Calculated properties

- tetragonal MgMnNi2C [P4/mmm]: DFT-r2SCAN EFG Vzz (Mg) 0.16 ×10²¹ V/m², quadrupole asymmetry parameter for magnesium 0.00, magnitude of the Mg quadrupole coupling constant 0.766 MHz, highest NQR transition frequency for Mg 0.230 MHz, EFG Vzz (Mn) -15.0 ×10²¹ V/m², quadrupole asymmetry parameter for manganese 0.00
- cubic Cu6CoO8 [Fm-3m]: r2SCAN+U (remark: One compound that might be among its lowest competing phases, Cu5Co19O32 (structure by analogy, space group R3m, with 56 atoms in its primitive cell), went uncalculated, so the energy above the hull may be too low) energy above the convex hull 35 meV/atom
- Co2Ir [C2/m]: DFT-r2SCAN mean atoms-in-molecules (AIM) charge on Co 0.26 e, mean atoms-in-molecules (AIM) charge on Ir -0.52 e
- rhombohedral Am2ON [R-3m]: DFT-r2SCAN minimum americium–nitrogen bond distance d_min 2.50 Å, minimum americium–oxygen bond distance d_min 2.53 Å
- tetragonal ZrFe4Ge6 [I-42m]: DFT-r2SCAN bulk modulus B 121 GPa
- monoclinic Tl2Mn2Cl7 [C2/m]: r2SCAN+U+rVV10 minimum manganese–chlorine bond distance d_min 2.31 Å, minimum thallium–chlorine bond distance d_min 3.05 Å
- henmilite (Ca2Cu[B(OH)4]2(OH)4) [P-1]: DFT-r2SCAN effective mass of holes in a direction inclined at 7° to [110] 50 m_0
- La2Pd6Ga [P-3m1]: DFT-r2SCAN average Bader volume per La atom 20.2 Å^3, average Bader volume per Pd atom 19.6 Å^3, average Bader volume per Ga atom 13.6 Å^3
- orthorhombic Sc5ZrGa6 [Cmmm]: DFT-r2SCAN E_f -0.60 eV atom⁻¹
- K2LaSmS4 [P2/m]: r2SCAN+rVV10 minimum samarium–sulfur bond distance d_min 2.82 Å, minimum lanthanum–sulfur bond distance d_min 2.89 Å, minimum potassium–sulfur bond distance d_min 3.18 Å
- tetragonal Ca3YMg4 [P4/mmm]: DFT-r2SCAN minimum yttrium–magnesium bond distance d_min 3.32 Å, minimum calcium–magnesium bond distance d_min 3.42 Å
- rhombohedral Ga4Bi3As [R3m]: r2SCAN+rVV10 centroid of the occupied Bi 6p PDOS (EF = 0) -3.03 eV, number of electrons in occupied 4s states per As atom 1.5, centroid of the occupied As 4s PDOS (EF = 0) -11.47 eV, number of electrons in occupied 4p states per As atom 3.5, centroid of the occupied As 4p PDOS (EF = 0) -3.58 eV
- orthorhombic Ca2RhO3 [Immm]: DFT-r2SCAN average volume per atom 12.9 Å3/atom
- hexagonal Hf6CrGa2 [P-62m]: DFT-r2SCAN maximum spin moment within an atomic sphere 2.41 Bohr magnetons
- rhombohedral Sc4CoIr2 [R-3m], recoil-free γ-ray resonance absorption by iridium-193: DFT-r2SCAN Ir Mössbauer shift δ (w.r.t. Ir metal) 2.58 mm/s
- orthorhombic NbMoGe [Pnma]: DFT-r2SCAN E_f -0.32 eV atom⁻¹
- monoclinic C15H18ClNO [P21]: r2SCAN+rVV10 average volume per atom 8.9 Å3/atom
- Mg2B2O5 [P1]: r2SCAN shifted to the HSE06 gap static refractive index n(0) 1.61, ε∞ 2.58, refractive index n (λ = 589 nm) 1.62, static electronic birefringence 0.077, birefringence at 589 nm 0.079, Abbe no. 76; vs measured: Mg2B2O5 (suanite, P21/c): refractive index 1.639 (at 589 nm, biaxial crystal)
- orthorhombic Y2Ga2Al [Immm]: DFT-r2SCAN optical dielectric constant (real part, 633 nm) -0.53, absorptive part ε2 of the complex permittivity for 633 nm light 17
- tetragonal LaPtAuSn2 [P4/nmm]: DFT-r2SCAN optical dielectric constant (real part, 633 nm) 1.6, absorptive part ε2 of the complex permittivity for 633 nm light 17
- rhombohedral Sr3YCrO6 [R-3c]: r2SCAN+U energy above the convex hull 0.0 meV/atom, mass density 5.34 g/cm^3
- orthorhombic Mg3Ga4Al4 [Immm]: DFT-r2SCAN elastic constant C44 9.1 GPa, elastic constant C55 10.9 GPa, elastic constant C66 22.2 GPa
- monoclinic C4H2Cl2N2 [P21/c]: r2SCAN+rVV10 n-type DOS effective mass 6.7 m_0, effective conduction band density of states (300 K) 4.3e+20 per cm³, energy difference between the first and second conduction bands 0.00 eV, hole mass 10 m_0, mh* (DOS) 11 m_0, effective density of states in the valence band at 300 K 9.7e+20 per cm³
- tetragonal Nb8In [I4/mmm]: DFT-r2SCAN (remark: metallic, and in good metals electrons carry most of the heat) electronic thermal conductivity LσT at 300 K (Wiedemann–Franz) 14 W/mK, K/G 4.54, speed of longitudinal sound waves 4.98 km s⁻¹, vt 2.05 km s⁻¹, mean sound velocity vm 2.32 km s⁻¹, θD 262 K, lower limit of lattice thermal conductivity 0.72 W/mK